Formula  Symmetry  Functional  Result
Sc2GeHfO7  Cm  MACE-MPA-0 (machine-learned potential)  shear modulus (Hill average) 42.67 GPa; Young's modulus (Hill average) 115.0 GPa; Poisson's ratio (Hill average) 0.348; longitudinal speed of sound in a polycrystal 6.103 km/s; transverse speed of sound in a polycrystal 2.944 km/s; elastic Debye temperature 409.9 K
ordered Sn0.5Ge0.25Si0.25  P3m1  PET-OMAD-S (machine-learned potential)  shear modulus (Hill average) 26.67 GPa; Young's modulus (Hill average) 68.46 GPa; elastic constant C11 91.02 GPa; elastic constant C12 38.71 GPa; elastic constant C13 29.47 GPa; elastic constant C33 97.51 GPa